Pd7SnSb2Te2 (I4/mmm); r²SCAN; width of hyperbolic range 0.24 eV; mean interband ε2 from 800 to 2500 nm 45
ScPt4Al3 (R-3m); r²SCAN; width of hyperbolic range 0.00 eV; mean interband ε2 from 800 to 2500 nm 41